Calculations on ordered Nb0.75Ta0.25Mo (P4/mmm) with LDA (VWN) yield a calculated bandgap energy of 0.0 eV.

With HISS, we obtain for OsS2Br12 (C2/m) (at 1.5 GPa) a calculated bandgap energy of 1.8 eV.

With PBEsol+SOC, we obtain for UNi5Si3 (P4/mmm) (remark: doubtful) a calculated bandgap energy of 0.0 eV.

With HISS+SOC, we obtain for Pb4Sb6S13 (P1) a calculated bandgap energy of 1.7 eV.

As measured, Y2O3 (cubic, Ia-3) has a band gap of 5.6 eV. Calculations on A-type Y2O3 (P-3m1) with QSGW yield a calculated bandgap energy of 7.2 eV.

With PBE0, we obtain for alpha-SrSiO3 ((010)-plane biaxial strain: -1.5%, cell clamped out of plane) a calculated bandgap energy of 7.3 eV.

Calculations on ordered PbS0.5Te0.5 (R-3m) (25% unlike-species pairs, R-3m ordering) with hybrid DFT (HSE06) yield a calculated bandgap energy of 0.9 eV.

Calculations on Sr2Ru2CP2 (C2/m) (fixed Sr2Fe2CP2 cell) with DFT (r2SCAN) yield a calculated bandgap energy of 0.0 eV.

With hybrid DFT (HSE06), we obtain for HgBiP (R3m) a calculated bandgap energy of 0.0 eV.

Calculations on TaVPd (P4mm) (P = 4.5 GPa) with DFT (PBEsol) yield a calculated bandgap energy of 0.0 eV.

Calculations on Na2Li2MoO4 (C2/m) with DFT (PBEsol) yield a calculated bandgap energy of 0.0 eV.

Calculations on Ga5N3P2 (R3m) (+3% biaxial strain parallel to (0001)) with BLYP yield a calculated bandgap energy of 0.0 eV.

With hybrid DFT (HSE06), we obtain for CrMnIrNi (Pmmm) (remark: not the ground state; doubtful) a calculated bandgap energy of 0.0 eV.

Calculations on VRh (Cmmm) (-2.25% [010] uniaxial strain, lateral dimensions fixed) with DFT (r2SCAN) yield a calculated bandgap energy of 0.0 eV.

With hybrid DFT (HSE06), we obtain for NbPtAg3Pd (P1) a calculated bandgap energy of 0.0 eV.

With hybrid DFT (HSE06), we obtain for SrCaAu2Ga2 (P-3m1) (-3% [0001] uniaxial strain, lateral dimensions fixed) a calculated bandgap energy of 0.0 eV.